[LAK on r2SCAN geometries] non-crystalline In₂O₃, In atom (neighbours O at 2.05, 2.11, 2.16 and 2.19 Å; H at 1.88 Å; nearest metal In at 3.25 Å; 1.88 Å from the defect) at interstitial H (charge -1; as H on metal; nearest metals In at 1.9 Å, In at 2.7 Å, In at 2.9 Å, In at 3.1 Å and In at 3.2 Å) (remark: such values missed their lab check, which had only other elements; a learned potential made the glass; usually not the lowest form at this charge): ¹¹⁵In quadrupolar coupling constant C_Q = 188 MHz, EFG asymmetry parameter η = 0.72
[LAK on r2SCAN geometries] amorphous indium-zinc oxide (1:5 In:Zn), In atom (with a share of the trapped electrons; neighbours O at 2.16, 2.18, 2.18 and 2.29 Å; nearest metal Zn at 2.65 Å; 2.1 Å from the defect) at an O vacancy holding one H (charge -1; as H on metal; the missing O was bonded to 1 In and 3 Zn; nearest metals Zn at 1.6 Å, Zn at 1.9 Å, In at 2.1 Å, Zn at 2.5 Å and Zn at 3.1 Å) (remark: such values missed their lab check, which had only other elements; a learned potential made the glass; it may ionize in a larger cell; metals trap two of the electrons, and in HSE06 such forms are almost never as stable as charge +1): ¹¹⁵In quadrupolar coupling constant C_Q = -207 MHz, EFG asymmetry parameter η = 0.27
[LAK on r2SCAN geometries] a-InGaZnO (In:Ga:Zn = 5:1:6), In atom (bonded to 5 O at 2.03 to 2.25 Å), quenched sample no. 6, free of defects (remark: such values missed their lab check, which had only other elements; a learned potential made the glass): ¹¹⁵In quadrupolar coupling constant C_Q = -205 MHz
[LAK on r2SCAN geometries] amorphous indium-gallium oxide (2:1 In:Ga), In atom (bonded to 7 O; 3.54 Å from the defect) at interstitial H (charge -1; as H on metal; nearest metals In at 2.0 Å, In at 2.0 Å, Ga at 3.0 Å, Ga at 3.2 Å and In at 3.5 Å) (remark: such values missed their lab check, which had only other elements; a learned potential made the glass; usually not the lowest form at this charge; includes a lasting rearrangement of the glass): ¹¹⁵In quadrupolar coupling constant C_Q = 145 MHz
[HSE06 on r2SCAN geometries] a-InGaZnO (In:Ga:Zn = 3:1:1), In atom (bonded to 6 O; 3.57 Å from the defect) at an O vacancy holding one H (charge +1; as H on metal; the missing O was bonded to 2 In, 1 Ga and 1 Zn; nearest metals Ga at 1.7 Å, In at 2.2 Å, In at 2.3 Å, Zn at 2.7 Å and Ga at 3.2 Å) (remark: such values missed their lab check, which had only other elements; a learned potential made the glass; includes a lasting rearrangement of the glass; the sign means little, as η is near 1): ¹¹⁵In quadrupolar coupling constant C_Q = -304 MHz
[DFT-r2SCAN] a-InGaZnO (In:Ga:Zn = 2:3:1), In atom (bonded to 6 O; 2.86 Å from the defect) at an O vacancy (charge 0; the missing O was bonded to 1 In and 2 Ga; nearest metals In at 1.6 Å, Ga at 1.8 Å, Ga at 2.1 Å, In at 2.9 Å and In at 3.6 Å) (remark: such values missed their lab check, which had only other elements; a learned potential made the glass; the sign means little, as η is near 1): ¹¹⁵In quadrupolar coupling constant C_Q = -56 MHz, EFG asymmetry parameter η = 0.99
[HSE06 on r2SCAN geometries] amorphous indium-zinc oxide (2:1 In:Zn), In atom (bonded to 5 O; 2.97 Å from the defect) at an O vacancy holding one H (charge -1; as H on metal; the missing O was bonded to 3 In; nearest metals In at 1.7 Å, In at 2.3 Å, In at 2.5 Å, In at 3.0 Å and In at 3.0 Å) (remark: such values missed their lab check, which had only other elements; a learned potential made the glass; the structure isn't a minimum in HSE06; it may ionize in a larger cell; metals trap two of the electrons, and in HSE06 such forms are almost never as stable as charge +1): ¹¹⁵In quadrupolar coupling constant C_Q = 134 MHz
[HSE06 on r2SCAN geometries] amorphous indium-zinc oxide (1:1 In:Zn), In atom (with a share of the trapped electrons; neighbours O at 2.17, 2.18, 2.28, 2.31 and 2.44 Å; nearest metal In at 2.78 Å; 4.45 Å from the defect) at interstitial H (charge -1; as a hydroxyl; nearest metals In at 2.5 Å, In at 2.5 Å, In at 2.7 Å, Zn at 2.8 Å and In at 2.9 Å) (remark: such values missed their lab check, which had only other elements; a learned potential made the glass; it may ionize in a larger cell; metals trap two of the electrons, and in HSE06 such forms are almost never as stable as charge +1): ¹¹⁵In quadrupolar coupling constant C_Q = -262 MHz, EFG asymmetry parameter η = 0.65
[DFT-r2SCAN] amorphous In-Ga-Zn oxide (In:Ga:Zn = 5:1:3), In atom (bonded to 5 O; 3.66 Å from the defect) at an O vacancy holding one H (charge +1; as H on metal; the missing O was bonded to 2 In and 2 Zn; nearest metals In at 1.9 Å, Zn at 2.0 Å, Zn at 2.4 Å, In at 2.6 Å and Ga at 3.5 Å) (remark: such values missed their lab check, which had only other elements; a learned potential made the glass): ¹¹⁵In quadrupolar coupling constant C_Q = -270 MHz, EFG asymmetry parameter η = 0.62
[LAK on r2SCAN geometries] a-InGaZnO (In:Ga:Zn = 4:1:1), In atom (bonded to 6 O; 2.66 Å from the defect) at an O vacancy holding one H (charge -1; as H on metal; the missing O was bonded to 4 In; nearest metals In at 1.6 Å, In at 2.0 Å, In at 2.3 Å, In at 2.7 Å and In at 3.8 Å) (remark: such values missed their lab check, which had only other elements; a learned potential made the glass; it may ionize in a larger cell; metals trap two of the electrons, and in HSE06 such forms are almost never as stable as charge +1): ¹¹⁵In quadrupolar coupling constant C_Q = -170 MHz
[DFT-r2SCAN] a-InGaZnO (In:Ga:Zn = 3:2:1), In atom (bonded to 5 O; to 6 O without the defect; 3.41 Å from the defect) at interstitial H (charge -1; as a hydroxyl; nearest metals Ga at 2.4 Å, In at 2.7 Å, Ga at 2.8 Å, Ga at 3.0 Å and Ga at 3.0 Å) (remark: such values missed their lab check, which had only other elements; a learned potential made the glass; metals trap two of the electrons, and in HSE06 such forms are almost never as stable as charge +1; the sign means little, as η is near 1): ¹¹⁵In quadrupolar coupling constant C_Q = -235 MHz, EFG asymmetry parameter η = 0.90
[HSE06 on r2SCAN geometries] a-InGaZnO (In:Ga:Zn = 1:4:1), In atom (bonded to 6 O; 3.63 Å from the defect) at an O vacancy holding one H (charge -1; as H on metal; the missing O was bonded to 1 In and 2 Ga; nearest metals Ga at 1.8 Å, Ga at 2.0 Å, In at 2.5 Å, Zn at 3.3 Å and Ga at 3.4 Å) (remark: such values missed their lab check, which had only other elements; a learned potential made the glass; it may ionize in a larger cell; metals trap two of the electrons, and in HSE06 such forms are almost never as stable as charge +1): ¹¹⁵In quadrupolar coupling constant C_Q = 164 MHz
[LAK on r2SCAN geometries] amorphous In-Ga-Zn oxide (In:Ga:Zn = 2:1:3), In atom (bonded to 6 O at 2.09 to 2.24 Å), defect-free, quenched sample 4 (remark: such values missed their lab check, which had only other elements; a learned potential made the glass): ¹¹⁵In quadrupolar coupling constant C_Q = -150 MHz
[HSE06 on r2SCAN geometries] amorphous indium-zinc oxide (5:1 In:Zn), In atom (bonded to 5 O and 1 H; to 6 O without the defect; 2.04 Å from the defect) at an O vacancy holding two H (charge 0; as two H on metals; the missing O was bonded to 2 In and 1 Zn; nearest metals Zn at 2.0 Å, In at 2.2 Å, In at 2.5 Å, Zn at 2.7 Å and In at 3.5 Å) (remark: such values missed their lab check, which had only other elements; a learned potential made the glass; includes a lasting rearrangement of the glass): ¹¹⁵In quadrupolar coupling constant C_Q = -131 MHz
[HSE06 on r2SCAN geometries] a-InGaZnO (In:Ga:Zn = 1:2:1), In atom (bonded to 4 O; 3.86 Å from the defect) at an O vacancy (charge 0; the missing O was bonded to 1 In and 2 Ga; nearest metals Ga at 1.5 Å, Ga at 1.8 Å, In at 2.9 Å, In at 2.9 Å and Zn at 3.2 Å) (remark: such values missed their lab check, which had only other elements; a learned potential made the glass): ¹¹⁵In quadrupolar coupling constant C_Q = 205 MHz
[LAK on r2SCAN geometries] amorphous In-Ga oxide (In:Ga = 3:1), In atom (bonded to 6 O at 2.08 to 2.52 Å), defect-free, quenched sample 7 (remark: such values missed their lab check, which had only other elements; a learned potential made the glass): ¹¹⁵In quadrupolar coupling constant C_Q = -144 MHz
[DFT-r2SCAN] a-InGaZnO (In:Ga:Zn = 10:1:1), In atom (bonded to 5 O; 2.84 Å from the defect) at interstitial H (charge +1; as a hydroxyl; nearest metals Zn at 2.5 Å, In at 2.7 Å, In at 2.8 Å, In at 2.8 Å and In at 3.4 Å) (remark: such values missed their lab check, which had only other elements; a learned potential made the glass): ¹¹⁵In quadrupolar coupling constant C_Q = -334 MHz, EFG asymmetry parameter η = 0.43
[DFT-r2SCAN] amorphous indium-gallium oxide (1:2 In:Ga), In atom (bonded to 5 O; 3.90 Å from the defect) at an O vacancy (charge 0; the missing O was bonded to 2 In and 1 Ga; nearest metals Ga at 1.4 Å, In at 2.1 Å, In at 2.5 Å, Ga at 2.9 Å and Ga at 3.3 Å) (remark: such values missed their lab check, which had only other elements; a learned potential made the glass; the sign means little, as η is near 1): ¹¹⁵In quadrupolar coupling constant C_Q = -178 MHz, EFG asymmetry parameter η = 0.98
[LAK on r2SCAN geometries] amorphous InGaZnO₄ cooled from the melt at 270 K/ps, In atom (bonded to 6 O; 3.76 Å from the defect) (the higher in coupling of 2 such) at an O vacancy with one H 4.6 Å away (charge +1; as H on metal; the missing O was bonded to 1 In and 3 Zn; the metals nearest to the vacant site are Zn at 1.9 Å, Zn at 2.3 Å, In at 2.6 Å, Zn at 2.9 Å and Ga at 3.2 Å) (remark: such values missed their lab check, which had only other elements; a learned potential made the glass; includes a lasting rearrangement of the glass): ¹¹⁵In quadrupolar coupling constant C_Q = -97 MHz
[LAK on r2SCAN geometries] amorphous indium-zinc oxide (1:2 In:Zn), In atom (bonded to 5 O; 2.93 Å from the defect) at an O vacancy (charge 0; the missing O was bonded to 1 In and 3 Zn; nearest metals Zn at 1.5 Å, Zn at 1.7 Å, Zn at 1.8 Å, In at 2.8 Å and In at 2.9 Å) (remark: such values missed their lab check, which had only other elements; a learned potential made the glass): ¹¹⁵In quadrupolar coupling constant C_Q = 139 MHz
[LAK on r2SCAN geometries] amorphous indium-gallium oxide (1:1 In:Ga), In atom (bonded to 6 O at 2.09 to 2.24 Å), quenched sample no. 5, free of defects (remark: such values missed their lab check, which had only other elements; a learned potential made the glass): ¹¹⁵In quadrupolar coupling constant C_Q = -164 MHz
[LAK on r2SCAN geometries] amorphous In-Zn oxide (In:Zn = 1:3), In atom (with a share of the trapped electrons; neighbours O at 2.19, 2.27, 2.28 and 2.29 Å; nearest metal Zn at 2.55 Å; 2.57 Å from the defect) at interstitial H (charge -1; as a hydroxyl; nearest metals In at 2.6 Å, Zn at 2.7 Å, In at 2.7 Å, Zn at 2.9 Å and Zn at 2.9 Å) (remark: such values missed their lab check, which had only other elements; a learned potential made the glass; it may ionize in a larger cell; metals trap two of the electrons, and in HSE06 such forms are almost never as stable as charge +1; includes a lasting rearrangement of the glass): ¹¹⁵In quadrupolar coupling constant C_Q = -311 MHz, EFG asymmetry parameter η = 0.44